Simulation summary

Y2PBr2 (P-3m1, No. 164)
functional: rev-vdW-DF2
net spin moment: 0.00 μ_B/atom

CsTaSe3 (Cmc2_1, No. 36)
functional: r2SCAN+rVV10
net spin moment: 0.00 μ_B/atom